r²SCAN+rVV10 predicts that C₄H₁₂F₆N₁₀Si (P1̄) has an average Bader volume per Si atom of 2.3 Å^3, an average Bader volume per C atom of 4.4 Å^3, an average Bader volume per N atom of 14.8 Å^3, an average Bader volume per H atom of 2.5 Å^3 and an average Bader volume per F atom of 14.4 Å^3.